DFT results

When the etch step (*Si)3Si(OH) + HCl(g) → (*Si)2SiCl(OH) + *SiH (HCl breaking the Si-Si back bond) on (111) face of silicon with all top-layer atoms singly terminated by OH (A_cell = 1.15 nm²) is calculated with RPBE//r2SCAN+rVV10 (remark: r2SCAN+rVV10 missed its lab check on barriers; a higher saddle may lie on the way; a lower path may exist; the saddle covers only a later part of the step), the activation barrier (from the adsorbed state) is 1.64 eV and the transition-state energy (relative to the separated reactants) is 1.60 eV. We ran rev-vdW-DF2//r2SCAN+rVV10 on the reaction O-VO(OiPr)2* → O-VO(OH)(OiPr)* + MeCH=CH2 (alkene elimination; following O-H* + VO(OiPr)3 → O-VO(OiPr)2* + iPrOH; the grafted V is bonded to one O of the surface) on α-cristobalite SiO2(101) with 4.9 single silanols per nm² (1.63 nm² cell) (remark: not checked against measurements) and found that its activation barrier is 1.73 eV and its reverse barrier (from the adsorbed products) is 1.01 eV.